Calculated properties

Compound & Space group & Functional & Highest phonon frequency ω$_{max}$ [1/cm] & Highest Γ-point LO phonon wavenumber [1/cm] & ⟨ω$_{ph}$⟩ [1/cm] & Debye temperature θ$_D$ from the average phonon frequency [K] & Largest phonon band gap [1/cm] & ZPVE [meV atom⁻¹] \\
\hline
CdCo$_2$F$_8$Zn & Cmmm & r²SCAN+U & 520 & 514 & 251 & 481 & 0 & 46.6 \\